Simulation summary

Task: estimate the r²SCAN-L result for VTiO4 in I41md.
Answer: net magnetic moment 0.17 μB per atom